{"formula": "bare Ta(110) surface", "case": "surface Ta atom (bonded to 10 Ta, and to Cl of the adsorbate; 0.1 Å above the adsorbate-free surface's top heavy atom; one of 6 alike) beside reacted Cl2 (split into 2 × Cl (on Ta)), coverage 0.81 × 10¹⁴ cm⁻²", "xc": "r2SCAN ΔSCF on r2SCAN+rVV10 geometries", "remark": "other products may be lower", "BE(Ta 4f7/2) relative to the Fermi edge with single-line experimental calibration [eV]": 22.06, "Ta 4f7/2 CLS relative to the substrate component [eV]": 0.50, "Ta 4f7/2 BE shift from the substrate line (initial-state part only) [eV]": 0.61, "final-state term of ΔEB(Ta 4f7/2) relative to the substrate peak [eV]": -0.11}
{"formula": "distorted, bare (100) slab of cubic TaN", "case": "surface Ta atom (bonded to 5 N, and to Si of the adsorbate; 0.6 Å below the adsorbate-free surface's top heavy atom) beside intact adsorbed SiCl4, coverage 0.65 × 10¹⁴ cm⁻²", "xc": "PBEsol ΔSCF on r2SCAN+rVV10 geometries", "remark": "its lab check passed, but had no case like this; the thin slab distorts; the surface is metastable, as it has a lower form; partly dissociated, with a bond stretched by over 18%; the slab is probably too thin, so it may be 0.4 eV off; its calibration, in a metal, may not carry over; at best metastable, as a reacted form is lower", "BE(Ta 4f7/2) relative to the Fermi edge with single-line experimental calibration [eV]": 23.69}
{"formula": "amorphous Ta2O5 with 4.7 OH groups/nm²", "case": "surface Ta atom (bonded to 5 O, and to O of the adsorbate; 3.7 Å below the adsorbate-free surface's top heavy atom) beside intact adsorbed acetic acid, coverage 0.79 × 10¹⁴ cm⁻²", "xc": "r2SCAN ΔSCF on r2SCAN+rVV10 geometries", "remark": "its lab check passed, but had no case like this; one small patch, and a learned potential made the glass; the surface is metastable, as it has a lower form; its calibration, in a metal, may not carry over; at best metastable, as a reacted form is lower; less sure for a transition metal in a compound", "Ta 4f7/2 binding energy (referenced to the vacuum level of the adsorbate-free surface, calibrated to one measured line) [eV]": 30.94}